Q: What does r²SCAN give for a germanium-for-lanthanum substitution (Ge_La) in A-type La2O3 (net charge -3 e) (remark: such values missed their lab check)?
A: The initial-state O 1s core-level binding energy shift relative to the pristine crystal for an atom 3.7 Å from the defect center is -0.26 eV.

Q: What does r²SCAN give for Ba on Hf's site next to Si on Hf's site in monoclinic HfO2 (P21/c) (charge -2) (remark: such values missed their lab check)?
A: The initial-state O 1s core-level binding energy shift relative to the pristine crystal for an atom 3.3 Å from the defect center is -0.86 eV, the initial-state O 1s core-level binding energy shift relative to the pristine crystal for an atom 3.4 Å from the defect center is -1.00 eV, the oxygen 1s initial-state core-level shift (CLS) in binding energy with respect to the pristine crystal, for the one atom with the lower value among 2 inequivalent types 3.5 Å from the center of the defect is -1.33 eV, the initial-state O 1s core-level binding energy shift relative to the pristine crystal for an atom 3.5 Å from the defect center (higher value of 2 inequivalent site types at that distance) is 0.18 eV, the initial-state O 1s core-level binding energy shift relative to the pristine crystal for an atom 3.6 Å from the defect center is -1.06 eV and the initial-state O 1s core-level binding energy shift relative to the pristine crystal for an atom 4.2 Å from the defect center is -0.81 eV.